First-principles data

## interstitial H in amorphous In-Ga-Zn oxide (In:Ga:Zn = 2:1:2)
HSE06 (relaxed in HSE06) results
remark: a learned potential made the glass; not checked against measurements; leaves out levels buried in the valence band; some of its traps are shallow in r2SCAN, and may ionise in a larger cell
standard deviation over sites of the filled Kohn-Sham defect level (charge -1, as a hydroxyl beside two trapped electrons): 0.32 eV

## an O vacancy holding one H in amorphous In-Ga-Zn oxide (In:Ga:Zn = 4:2:3)
HISS results
remark: a learned potential made the glass; not checked against measurements; leaves out levels buried in the valence band; some of its traps are shallow in r2SCAN, and may ionise in a larger cell
standard deviation among sites of the filled Kohn-Sham defect level, charge state -1: 0.39 eV

## hydrogen interstitial (H_i) in amorphous Ga-Zn oxide with Ga:Zn = 1:1
DD-PBE0 results
remark: a learned potential made the glass; not checked against measurements; leaves out levels buried in the valence band; some of its traps are shallow in r2SCAN, and may ionise in a larger cell
standard deviation over sites of the filled Kohn-Sham defect level (charge -1, as a hydroxyl beside two trapped electrons): 0.42 eV

## hydrogen substituting for oxygen (H_O) in amorphous InGaZnO4 generated with a cooling rate of 270 K/ps
HSE06 results
remark: a learned potential made the glass; not checked against measurements; leaves out levels buried in the valence band; some of its traps are shallow in r2SCAN, and may ionise in a larger cell
standard deviation among sites of the filled Kohn-Sham defect level, charge state -1: 0.47 eV

## one H sitting in an O vacancy of amorphous In-Ga oxide having In:Ga = 3:1
DD-PBE0 results
remark: a learned potential made the glass; not checked against measurements; leaves out levels buried in the valence band; some of its traps are shallow in r2SCAN, and may ionise in a larger cell
standard deviation among sites of the filled Kohn-Sham defect level, charge state -1: 0.40 eV

## O vacancy in amorphous In–Ga–O with a cation ratio In:Ga of 1:1
r2SCAN results
remark: a learned potential made the glass; probably too shallow; leaves out levels buried in the valence band; some of its traps are shallow in r2SCAN, and may ionise in a larger cell
standard deviation among sites of the filled Kohn-Sham defect level, charge state 0: 0.34 eV

## O vacancy in amorphous Ga–Zn–O with a cation ratio Ga:Zn of 5:1
DD-PBE0 results
remark: a learned potential made the glass; may be too deep; leaves out levels buried in the valence band
standard deviation among sites of the filled Kohn-Sham defect level, charge state 0: 0.35 eV

## a-In-Ga-Zn-O (In:Ga:Zn = 1:4:1) containing an H_i defect
HISS results
remark: a learned potential made the glass; not checked against measurements; leaves out levels buried in the valence band; some of its traps are shallow in r2SCAN, and may ionise in a larger cell
standard deviation over sites of the filled Kohn-Sham defect level (charge -1, as a hydroxyl beside two trapped electrons): 0.45 eV

## a-Ga2O3 containing one V_O
HSE06 (relaxed in HSE06) results
remark: a learned potential made the glass; probably too shallow; leaves out levels buried in the valence band
standard deviation among sites of the filled Kohn-Sham defect level, charge state 0: 0.36 eV

## oxygen vacancy in amorphous In–Ga–Zn–O (In:Ga:Zn = 3:2:1)
r2SCAN results
remark: a learned potential made the glass; probably too shallow; leaves out levels buried in the valence band; some of its traps are shallow in r2SCAN, and may ionise in a larger cell
standard deviation among sites of the filled Kohn-Sham defect level, charge state 0: 0.31 eV

## hydrogen-occupied oxygen vacancy (one H) in a-In-Ga-Zn-O, metal atomic ratio In:Ga:Zn = 2:1:1
HISS results
remark: a learned potential made the glass; not checked against measurements; leaves out levels buried in the valence band; some of its traps are shallow in r2SCAN, and may ionise in a larger cell
standard deviation among sites of the filled Kohn-Sham defect level, charge state -1: 0.47 eV

## one H sitting in an O vacancy of amorphous In-Ga oxide having In:Ga = 2:1
HSE06 (relaxed in HSE06) results
remark: a learned potential made the glass; not checked against measurements; leaves out levels buried in the valence band; some of its traps are shallow in r2SCAN, and may ionise in a larger cell
standard deviation among sites of the filled Kohn-Sham defect level, charge state -1: 0.32 eV